Calculated properties

Compound & Symmetry & Case & Theory & Result \\
\hline
Ti2MoAl & P4/mmm & (110) surface, 6.8 Å film & rev-vdW-DF2 & calculated electronic band gap 0.00 eV \\
MgScNi & P$\bar{6}$2m, no. 189 & - & r2SCAN & calculated electronic band gap 0.00 eV \\
In4Ga4P3As5 & Pm & neutral As-on-In antisite (site 4 of 4), 32-atom cell, from the pure elements & PBEsol & defect formation enthalpy ΔH$_{f}$ 1.37 eV \\
Pb$_{2}$CdSTe$_{2}$ & P$\bar{3}$m1, no. 164 & - & r2SCAN & formation energy from the elements -0.52 eV/atom \\
ZrNbSe$_{4}$ & P2/m, no. 10 & - & rVV10 & formation energy from the elements -1.02 eV/atom \\
Y$_{2}$CuZn$_{4}$Ga$_{3}$ & P$\bar{4}$m2, no. 115 & - & r2SCAN & average volume per atom 17.6 A^3/atom \\
Fe$_{4}$Co & Fmmm, no. 69 & - & r2SCAN & lattice parameter a 2.852 Å; cell length b 4.031 Å; c-axis lattice parameter 20.07 Å; mass per unit volume 8.125 g/cc; average nearest-neighbor distance 2.450 Å; shortest interatomic distance d$_{min}$ 2.438 Å \\
WTl₂Br₆ & I4/m & - & PBEsol & calculated electronic band gap 0.00 eV \\